First-principles data

crystal	space group	system	functional	remark	Si–Se nearest-neighbour bond length for charge -2 [angstrom]	Si displacement from the ideal lattice site, charge state -2 [angstrom]
cristobalite-like GeSe2	I-42d, No. 122	substitutional silicon on the germanium site	r²SCAN+rVV10	this charge state isn't settled	2.24	0.16